{"formula": "orthorhombic HfMo₆Ta₅", "sg": "Immm, No. 71", "case": "(001)-oriented surface, film 6.8 angstroms in thickness", "xc": "r2SCAN", "work function Φ [eV]": 4.79}
{"formula": "TaNi2Al5", "sg": "I4/mmm", "case": "Zr substituting for Ta, 1 in 5", "xc": "r2SCAN", "energy of substitution [eV]": -1.04}
{"formula": "rhombohedral Pd₃Se₂Tl₂", "sg": "R-3m, No. 166", "xc": "LAK", "DOS near E_F (about ±0.4 eV) [states/eV per atom]": 0.512}
{"formula": "tetragonal K₂NbO₆Ti", "sg": "P4mm, No. 99", "case": "substitutional Bi on the Ti site, 1 out of 4", "xc": "r2SCAN", "spin polarization around the Fermi energy [%]": -48.85, "max. atomic spin moment m_s [Bohr magnetons]": 0.383}